Q: What does r2SCAN molecular dynamics give for the recoil ejection of HfF4 from the surface of reconstructed clean monoclinic HfO2(001) in which each replaced O then gave way to 2 F, at 5.7 per nm² (E_kick = 11.91 eV away from the surface along its normal, on HfF4 as a whole incl. bridging ligands, single run, 3 Hf-O and 3 F-Hf anchoring bonds, Hf 1.69 Å below the topmost atom, 1.06 nm² cell, 0 K) (remark: may be off, as the trajectory didn't conserve energy well)?
A: The largest displacement in the slab (as the HfF4 comes clear) is 1.34 Å.

Task: estimate the r2SCAN molecular dynamics result for the recoil ejection of SiHBr from the surface of initially clean asymmetric-dimer Si(100)-p(2×2) with HBr added to a coverage of 5.1 × 10¹⁴ cm⁻² (single 10.37 eV recoil event, entire SiHBr fragment knocked perpendicularly away from the surface, initially held by 2 Si–Si bonds with its Si atom 2.12 Å lower than the highest atom, lateral cell area 1.18 nm², 0 K).
Answer: largest displacement in the slab (as the SiHBr comes clear) 0.43 Å

Task: estimate the r2SCAN molecular dynamics result for the recoil ejection of GeH from the surface of Ge(100)-(2×1), with one H on each dimer atom (kick 25° from the outward normal at a random open azimuth to the group GeH as a whole, which has 3 Ge-Ge bonds to the surface and whose Ge lies 1.45 Å below the highest atom, 1.28 nm² cell at 0 K, one trajectory after a recoil of 7.703 eV).
Answer: largest displacement in the slab (as the GeH comes clear) 0.45 Å

Task: estimate the r2SCAN molecular dynamics result for the recoil ejection of AlCl from the surface of initially bare Al(110), then modified (added Cl: 4.4 per nm²) (kick along the outward normal to the group fragment of 1 Al and 1 Cl as a whole with ligands that it shared with its neighbours, which has 7 Al-Al, 1 Al-Cl and 1 Cl-Al bonds to the surface and whose Al lies 2.12 Å below the highest atom, 0.90 nm² cell at 0 K, one trajectory after a recoil of 3.208 eV).
Answer: largest displacement in the slab (as the fragment of 1 Al and 1 Cl comes clear) 0.17 Å